Computed values

Q: What does CHGNet 0.3.0 (machine-learned potential) give for Al₂GaInN₄ in #82 ((001) plane strained biaxially by +3%)?
A: The lowest optical phonon frequency at Γ (imaginary shown as negative) is 143.8 cm-1.

Task: estimate the PET-OMAD-S (machine-learned potential) result for Ca₂H₄Pt in #139 (remark: without LO-TO splitting).
Answer: ω_max(Γ) 2009 cm-1